LDA predicts that Pb3Sn3Se4S2 in P1, no. 1 has a formation enthalpy of -0.51 eV/atom.
PET-OMAD-S (machine-learned potential) predicts that AlB2N3 in Imm2, no. 44 has a directionally averaged lattice thermal conductivity κ_L at 300 K of 134.1 W/(m·K) and a lattice thermal conductivity (κ_xx + κ_yy + κ_zz)/3 at 300 K with one isotope per element of 141.9 W/(m·K).